At the r2SCAN level, ScZr3P4 in P2/c shows a shortest Sc–P distance of 2.63 Å and a shortest Zr–P distance of 2.63 Å.